crystal  case  method  remark  computed band gap (counting any defect levels) [eV]
antipolar Hf₀.₅Zr₀.₅O₂ (orthorhombic, Pbca, No. 61) with cation-site occupancies of 3.12% La and 3.12% Ga and a compensating O-site vacancy fraction of 1.56%  no applied stress, one SQS realization with cell contents Hf₁₅Zr₁₅LaGaO₆₃  r2SCAN meta-GGA  not checked against measurements  4.31